Q: What does r2SCAN meta-GGA give for trigonal In2NOTi4 (P-3m1, No. 164)?
A: The crystallographic density D_x is 6.56 g/cm³, the formation energy ΔE_cp relative to the most competing phases is 58 meV/atom, the cohesive energy of the solid is 5.21 eV atom⁻¹ and the DOS(E_F) is 0.63 per eV per atom.

Task: estimate the r²SCAN+rVV10 result for monoclinic Al7Pd4Y3 (C2/m, No. 12) (spin polarisation off).
Answer: crystallographic density D_x 5.76 g/cm³, cohesive energy of the solid 4.90 eV atom⁻¹ and DOS(E_F) 0.47 per eV per atom

Q: What does r2SCAN meta-GGA give for monoclinic Ba6Na2O15Si4 (P21/c, No. 14)?
A: The crystallographic density D_x is 4.93 g/cm³, the formation energy ΔE_cp relative to the most competing phases is -5 meV/atom and the cohesive energy of the solid is 5.91 eV atom⁻¹.

Q: What does r2SCAN meta-GGA give for monoclinic ordered LiTe0.5S1.5 (P21/c, No. 14)?
A: The crystallographic density D_x is 3.19 g/cm³, the formation energy ΔE_cp relative to the most competing phases is -44 meV/atom and the cohesive energy of the solid is 3.17 eV atom⁻¹.

Task: estimate the r²SCAN+rVV10 result for orthorhombic ClCrCsO3 (Pnma, No. 62).
Answer: crystallographic density D_x 3.61 g/cm³, formation energy ΔE_cp relative to the most competing phases -5 meV/atom and cohesive energy of the solid 4.33 eV atom⁻¹

Q: What does r²SCAN+rVV10 give for SrGaGe (P63/mmc)?
A: The crystallographic density D_x is 5.19 g/cm³, the formation energy ΔE_cp relative to the most competing phases is -12 meV/atom, the cohesive energy of the solid is 3.66 eV atom⁻¹ and the DOS(E_F) is 0.33 per eV per atom.

Q: What does HSE06 hybrid DFT give for monoclinic InLa7N16O8Ta8 (Cm, No. 8)?
A: The crystallographic density D_x is 9.11 g/cm³ and the formation energy ΔE_cp relative to the most competing phases is 86 meV/atom.

Task: estimate the r²SCAN+rVV10 result for monoclinic P2S7 (P21/c, No. 14).
Answer: crystallographic density D_x 2.16 g/cm³, formation energy ΔE_cp relative to the most competing phases -10 meV/atom and cohesive energy of the solid 3.35 eV atom⁻¹

Q: What does r2SCAN meta-GGA give for rhombohedral C2TaTi (R-3m, No. 166)?
A: The crystallographic density D_x is 9.86 g/cm³, the formation energy ΔE_cp relative to the most competing phases is 10 meV/atom, the cohesive energy of the solid is 7.84 eV atom⁻¹ and the DOS(E_F) is 0.28 per eV per atom.

Task: estimate the r2SCAN meta-GGA result for tetragonal Fe3Ni2 (P4/mmm, No. 123).
Answer: crystallographic density D_x 8.38 g/cm³, formation energy ΔE_cp relative to the most competing phases 19 meV/atom, cohesive energy of the solid 4.72 eV atom⁻¹ and DOS(E_F) 0.67 per eV per atom

Q: What does r2SCAN meta-GGA give for orthorhombic ordered Sc0.5In0.5N (Pmma, No. 51)?
A: The crystallographic density D_x is 5.55 g/cm³, the formation energy ΔE_cp relative to the most competing phases is 144 meV/atom and the cohesive energy of the solid is 5.00 eV atom⁻¹.

Task: estimate the r²SCAN+rVV10 result for orthorhombic ordered Bi2Se1.5S1.5 (Pmc21, No. 26).
Answer: crystallographic density D_x 7.29 g/cm³, formation energy ΔE_cp relative to the most competing phases 11 meV/atom and cohesive energy of the solid 3.17 eV atom⁻¹

Q: What does r2SCAN meta-GGA give for cubic ReSeTe (F-43m, No. 216)?
A: The crystallographic density D_x is 9.58 g/cm³ and the cohesive energy of the solid is 4.42 eV atom⁻¹.

Q: What does r2SCAN meta-GGA give for Sc3AlO6 (R-3)?
A: The crystallographic density D_x is 3.90 g/cm³, the formation energy ΔE_cp relative to the most competing phases is -1 meV/atom and the cohesive energy of the solid is 6.99 eV atom⁻¹.

Q: What does r²SCAN+rVV10 give for trigonal Ca2CdSe3 (P3m1, No. 156)?
A: The crystallographic density D_x is 3.65 g/cm³, the formation energy ΔE_cp relative to the most competing phases is 259 meV/atom and the cohesive energy of the solid is 3.85 eV atom⁻¹.

In experiments on Ca2GeO4 (α), the density is 3.62 g/cm³.
Q: What does r2SCAN meta-GGA give for tetragonal Ca2GeO4 (I41/acd, No. 142)?
A: The crystallographic density D_x is 4.42 g/cm³ and the cohesive energy of the solid is 5.48 eV atom⁻¹.